DFT results

Cd3 Mg1 Se1 Te3 [R3m], +1.2% [112̄0]/[0001] shear strain / DFT (PBEsol) / strain energy: 0.175 meV atom⁻¹ / shear stress: 0.145 GPa
tetragonal perovskite BaPbO₃, (100) in-plane biaxial strain of -1% / MACE-MPA-0 (machine-learned potential) / strain energy: 1.909 meV atom⁻¹ / mean biaxial stress (tension positive): -1.896 GPa
ZrGeO4 [Cmmm], +1.5% biaxial strain in the (001) plane / DFT (PBEsol) / strain energy: 5.534 meV atom⁻¹ / mean biaxial stress (tension positive): 5.202 GPa
strontium zinc oxide (SrZn₂O₃) [Immm], biaxially strained by -4.5% in the (001) plane, cell otherwise fixed / vdW-DF2 / strain energy: 48.49 meV atom⁻¹ / mean biaxial stress (tension positive): -13.93 GPa
Cd3 S3 Te1 Zn1 [Pm], biaxially strained by +1% in the (010) plane, cell otherwise fixed / DFT (LDA) / strain energy: 2.200 meV atom⁻¹ / mean biaxial stress (tension positive): 1.364 GPa
magnesium mercury selenide (Mg₃HgSe₄) [P4̄3m], (111) in-plane biaxial strain of +2.4% / PET-MAD-S 1.6 (machine-learned potential) / strain energy: 8.349 meV atom⁻¹ / mean biaxial stress (tension positive): 2.006 GPa
intermetallic Y₂PdAg [P4/mmm], (110) in-plane biaxial strain of -2% / DFT (r2SCAN) / strain energy: 6.803 meV atom⁻¹ / mean biaxial stress (tension positive): -2.556 GPa
BN [F-43m], +2.4% biaxial strain in the (110) plane / DFT (PBEsol) / strain energy: 20.34 meV atom⁻¹ / mean biaxial stress (tension positive): 22.35 GPa
Sr4Sb2O [I4mm], -1.2% biaxial strain in the (001) plane / PET-OMat-S+D3(BJ) (machine-learned potential) / strain energy: 2.441 meV atom⁻¹ / mean biaxial stress (tension positive): -1.084 GPa
C15 TaV₂ [Fd3̄m], (111) in-plane biaxial strain of -0.8% / PET-MAD-S 1.6 (machine-learned potential) / strain energy: 1.724 meV atom⁻¹ / mean biaxial stress (tension positive): -2.341 GPa
MgO [Fm-3m], +1.2% biaxial strain in the (110) plane / rigid-ion Morse (force field) / strain energy: 2.844 meV atom⁻¹ / mean biaxial stress (tension positive): 3.924 GPa
SrCu2SiS4 [I-42m], +3.6% biaxial strain in the (001) plane, other dimensions held / DFT (PBEsol) / strain energy: 27.14 meV atom⁻¹ / mean biaxial stress (tension positive): 5.737 GPa